Calculated properties

We ran r2SCAN on the (100) surface of ScAlO3 perovskite (space group Pnma) (5.2 Å film) and found that its surface energy σ is 1.77 J/m^2.

When a cubic TiRhCoZn(110) slab (space group F4̄3m, No. 216) (4.2 Å thick layer) is calculated with r2SCAN+rVV10, the surface energy σ is 2.46 J/m^2.

We ran r2SCAN on a rhombohedral Nb₂VWC₃(112̄0) slab (space group R3m, No. 160) (6.1 Å thick layer) and found that its surface energy σ is 2.95 J/m^2.

When a rock-salt SnAs(110) slab (16.2 Å thick layer) is calculated with LDA (remark: doubtful: it includes the strain energy of another functional's geometry), the surface energy σ is 0.78 J/m^2.

When the (001) surface of V7W2Mo2 (space group C2/m) (11.4 Å film) is calculated with HSE06 (remark: doubtful: it includes the strain energy of another functional's geometry), the surface energy σ is 3.05 J/m^2.

When the (100) surface of YCuS2 (space group Pnma) (19.9 Å film) is calculated with PBEsol, the surface energy σ is 0.57 J/m^2.

We ran PET-OMat-S (machine-learned potential) on a tetragonal CaRu₂As₂(100) slab (space group I4/mmm, No. 139) (6.2 Å thick layer) and found that its surface energy σ is 1.37 J/m^2.

When the (110) surface of Y2ZrAs3 (space group I4/mmm) (11.3 Å film) is calculated with PBEsol, the surface energy σ is 0.71 J/m^2.

We ran WC on an anti-PbCl2-type Rb₂Te(010) slab (11.0 Å thick layer) (remark: doubtful: it includes the strain energy of another functional's geometry) and found that its surface energy σ is 0.23 J/m^2.

We ran EAM (force field) on the (110) surface of PtAu4Ag4 (space group I4/mmm) (12.1 Å film) and found that its surface energy σ is 1.08 J/m^2.

When the (101) surface of Zr4Ag (space group I4/mmm) (9.4 Å film) is calculated with HSE06 (remark: doubtful: it includes the strain energy of another functional's geometry), the surface energy σ is 1.78 J/m^2.

We ran r2SCAN on the (010) surface of Co2Pt4CuAl (space group Cm) (5.4 Å film) and found that its surface energy σ is 1.85 J/m^2.

When the (010) surface of WMoGe2Si2 (space group Amm2) (6.9 Å film) is calculated with LDA (remark: doubtful: it includes the strain energy of another functional's geometry), the surface energy σ is 2.26 J/m^2.

We ran HISS on the (001) surface of GeSi2O6 (space group C2/c) (9.0 Å film) (remark: doubtful: it includes the strain energy of another functional's geometry) and found that its surface energy σ is 2.10 J/m^2.

We ran HSE06 on an orthorhombic Pd₆CuAl₂(001) slab (space group Fmmm, No. 69) (6.1 Å thick layer) (remark: doubtful: it includes the strain energy of another functional's geometry) and found that its surface energy σ is 1.58 J/m^2.

When a rhombohedral In₂Te₃(101̄1) slab (space group R3̄c, No. 167) (12.2 Å thick layer) is calculated with PET-MAD-S 1.6 (machine-learned potential), the surface energy σ is 0.00 J/m^2.

We ran MACE-MPA-0 (machine-learned potential) on a monoclinic Co₂Pt₄Ni₃(001) slab (space group C2/m, No. 12) (12.8 Å thick layer) and found that its surface energy σ is 1.37 J/m^2.

We ran PBEsol on an orthorhombic Y₃GaSi₃(100) slab (space group Imm2, No. 44) (9.7 Å thick layer) and found that its surface energy σ is 1.37 J/m^2.

We ran r2SCAN on an orthorhombic Ca₂MgS₃(001) slab (space group Immm, No. 71) (11.6 Å thick layer) and found that its surface energy σ is 0.99 J/m^2.

We ran TM on an orthorhombic NaOsO₃(001) slab (space group Pnma, No. 62) (10.6 Å thick layer) (remark: doubtful: it includes the strain energy of another functional's geometry) and found that its surface energy σ is 1.34 J/m^2.

We ran r2SCAN on a tetragonal Rb₂TeO₂F₄(101) slab (space group I4/m, No. 87) (10.2 Å thick layer) and found that its surface energy σ is 0.12 J/m^2.

When a trigonal Hg₃S₂Se(112̄0) slab (space group P3m1, No. 156) (8.4 Å thick layer) is calculated with LDA (remark: doubtful: it includes the strain energy of another functional's geometry), the surface energy σ is 0.30 J/m^2.

We ran HISS on a tetragonal SrIr₂Ge₂(100) slab (space group I4/mmm, No. 139) (6.3 Å thick layer) (remark: doubtful: it includes the strain energy of another functional's geometry) and found that its surface energy σ is 1.58 J/m^2.

We ran HSE06 on a tetragonal CrSi(101) slab (space group P4/nmm, No. 129) (10.3 Å thick layer) (remark: doubtful: it includes the strain energy of another functional's geometry) and found that its surface energy σ is 3.02 J/m^2.

We ran PET-OMAD-S (machine-learned potential) on a hexagonal YScPt(101̄0) slab (space group P6̄2m, No. 189) (6.1 Å thick layer) and found that its surface energy σ is 1.27 J/m^2.

When a monoclinic Zn₆S₅Se(100) slab (space group C2, No. 5) (11.5 Å thick layer) is calculated with PET-OMat-S (machine-learned potential), the surface energy σ is 0.41 J/m^2.

We ran r2SCAN+SOC on the (001) surface of Rb (space group I4/mmm) (5.3 Å film) and found that its surface energy σ is 0.10 J/m^2.

We ran LDA on a rhombohedral MgB(112̄0) slab (space group R3̄m, No. 166) (4.7 Å thick layer) (remark: doubtful: it includes the strain energy of another functional's geometry) and found that its surface energy σ is 1.77 J/m^2.

We ran HSE06 on an orthorhombic Fr₄RbBr₅(010) slab (space group Immm, No. 71) (3.6 Å thick layer) and found that its surface energy σ is 0.09 J/m^2.

When a rhombohedral IrCo₂AgAl₄(112̄0) slab (space group R3̄m, No. 166) (8.4 Å thick layer) is calculated with r2SCAN, the surface energy σ is 1.58 J/m^2.

We ran vdW-DF-cx on a tetragonal ZrNi₂Si₂(100) slab (space group I4/mmm, No. 139) (11.2 Å thick layer) (remark: doubtful: it includes the strain energy of another functional's geometry) and found that its surface energy σ is 2.73 J/m^2.

We ran MACE-MPA-0 (machine-learned potential) on a monoclinic MnFe₂Ni₃(100) slab (space group C2/m, No. 12) (11.1 Å thick layer) and found that its surface energy σ is 2.57 J/m^2.